## Pt3Au2Cu, (100) slab, film thickness ~9 Å, plane indexed on the ordered lattice
revPBE results
remark: doubtful
density of states within about 0.2 eV of the Fermi level: 0.661 states/eV per atom